Computed values

When Mg2Zn2Si4P3N5 (space group P1) is calculated with SevenNet-l3i5 (machine-learned potential), the excess enthalpy over a mechanical mixture of P21 MgZnSi2N4 and P21 MgZnSi2P4 is 115.6 meV per atom.